Calculated properties

When a Ga substitutional on Al paired with an O substitutional on N (GaAl–ON) in wurtzite aluminium nitride (P63mc) (charge 0, spin 1/2, about Cs symmetry, nucleus: Al with 4 N at 1.87 to 1.90 Å, 3.09 Å from the atom with the most spin, mean of 2 alike) is calculated with DD-PBE0 on HSE06 geometries (remark: this charge is never the stable one; the isotropic part lacks core polarization), the isotropic ²⁷Al hyperfine coupling a is 18.8 MHz and the axial ²⁷Al hyperfine coupling b (A∥ = a + 2b) is 1.01 MHz.

We ran PBEsol on HSE06 geometries on a vacancy on the Al sublattice paired with an interstitial H atom (V_Al–H_i) in theta-aluminum(III) oxide (charge 0, spin 1, on the Al site with 4 O at a mean 1.77 Å, about C1 symmetry, nucleus: Al with 6 O at 1.81 to 1.97 Å, part of the defect, 3.53 Å from the atom with the most spin) (remark: the isotropic part lacks core polarization) and found that its isotropic ²⁷Al hyperfine coupling a is -9.59 MHz and its axial ²⁷Al hyperfine coupling b (A∥ = a + 2b) is 0.25 MHz.